DFT results

At the r2SCAN+rVV10 level, amorphous In8Te20Se72 (at.%) (remark: a learned potential made the glass; this method failed its lab check; its conductivities tend to be low) shows an AF thermal conductivity at 100 K of 0.130 W/mK, an AF thermal conductivity at 150 K of 0.135 W/mK, an AF thermal conductivity at 200 K of 0.137 W/mK, an AF thermal conductivity at 250 K of 0.138 W/mK, an AF thermal conductivity at 400 K of 0.140 W/mK and an AF thermal conductivity at 500 K of 0.140 W/mK.